r2SCAN+rVV10 run on hydroxylated wurtzite ZnO(0001) surface with 5.6 OH per nm² in bridge sites, surface O atom (bonded to H and Zn; accepting an H bond from O; 0.6 Å above the adsorbate-free surface's top heavy atom) beside the adsorbed product of the step O-SnMe3* + H2O → O-SnMe2(OH)* + CH4 (earlier: SnMe4 binds at O-H and loses Me as CH4), coverage 0.92 per nm² (remark: the slab has an unscreened polarization field; the product may have lower forms) finished: length of the O–H bond = 0.96 Å, length of the O–Zn bond = 1.95 Å, accepted H-bond length (H···acceptor, O donor) = 1.53 Å